Computed values

compound	symmetry	method	remark	formation energy from the elements [eV atom⁻¹]	experiment
hexagonal lutetia	-	AM05	doubtful: it includes the strain energy of another functional's geometry	-3.6	Lu2O3 (Ia-3): formation enthalpy -1900 kJ/mol
rhombohedral Pb<sub>4</sub>SeTe<sub>3</sub>	R-3m, #166	DFT-PBE	-	-0.4	-
trigonal titanium tungsten molybdenum sulfide Ti<sub>2</sub>WMoS<sub>8</sub>	P3m1, #156	r²SCAN+rVV10	doubtful: it includes the strain energy of another functional's geometry	-1.2	-
hexagonal manganese iron silicide Mn<sub>3</sub>Fe<sub>3</sub>Si<sub>2</sub>	P-6m2, #187	PET-OMat-S (machine-learned potential)	-	-0.3	-